| crystal | symmetry | system | theory | remark | substitution energy [eV] |
|---|---|---|---|---|---|
| rock salt lead monoselenide | Fm-3m | Se-site Br (Br$_{\mathrm{Se}}$), 1 in 16 | r²SCAN+rVV10+SOC | doubtful: it includes the strain energy of another functional's geometry | -0.29 |
| Ir$_2$Si | Pnma | Si-site Al (Al$_{\mathrm{Si}}$), 1 in 8 | DFT-PBEsol | - | -0.03 |
| orthorhombic silicon(IV) selenide | - | Si-site Ru (Ru$_{\mathrm{Si}}$), 1 in 12 | r²SCAN+D3(BJ) | - | 2.23 |
| Y6ZnGeN8 | P-42m | Si substituting for Ge, 1 in 4 | DFT-PBEsol | - | -1.90 |
| Cr3Si-type NiV$_3$ | - | Ni-site In (In$_{\mathrm{Ni}}$), 1 in 8 | DFT-HSE06 | - | 1.76 |
| As$_8$Hf$_3$Y$_5$ | R-3m | As-site Sb (Sb$_{\mathrm{As}}$) (next to 3 Hf and 3 Y), 1 in 16 | TPSS | doubtful: it includes the strain energy of another functional's geometry | 1.15 |
| potassium iodate | R3c | K-site Cd (Cd$_{\mathrm{K}}$), 1 in 6 | PET-OMat-S (machine-learned potential) | - | 2.40 |
| CCrN$_5$Nb$_5$ | Pm | Nb-site Bi (Bi$_{\mathrm{Nb}}$) (site 5 of 5), 1 in 10 | optB88-vdW | not the ground state; doubtful: it includes the strain energy of another functional's geometry | 5.75 |
| magnesium indium selenide | I-4 | Se-site Te (Te$_{\mathrm{Se}}$), 1 in 20 | MS1 | doubtful: it includes the strain energy of another functional's geometry | 0.54 |
| As$_4$Ga$_7$N$_3$ | R3 | N-site S (S$_{\mathrm{N}}$), 1 in 6 | r²SCAN+D3(BJ) | - | 0.07 |
| CsCl-type ruthenium monosilicide | - | Si-site W (W$_{\mathrm{Si}}$), 1 in 16 | SevenNet-l3i5 (machine-learned potential) | - | 2.03 |
| PtRhVW | Pmmm | Pt-site Cu (Cu$_{\mathrm{Pt}}$), 1 in 8 | MS-PBEl | doubtful: it includes the strain energy of another functional's geometry | 1.70 |
| AlC$_2$Nb$_2$W | P3m1 | W-site Mo (Mo$_{\mathrm{W}}$) (3-fold site), 1 in 8 | PET-OMat-S (machine-learned potential) | - | -0.36 |
| As$_4$Hf$_2$Pd$_4$Ti | P1 | Hf-site Zr (Zr$_{\mathrm{Hf}}$) (15-fold site), 1 in 6 | SevenNet-0 (machine-learned potential) | - | -0.21 |
| AlAs$_4$Ga$_6$Sb$_3$ | Cm | Sb-site Se (Se$_{\mathrm{Sb}}$) (site 3 of 3), 1 in 9 | DFT-PBEsol | doubtful | -0.33 |
| BaMgNa$_2$O$_8$P$_2$ | P-3 | O-site S (S$_{\mathrm{O}}$) (5-fold site), 1 in 24 | TM | doubtful: it includes the strain energy of another functional's geometry | 3.20 |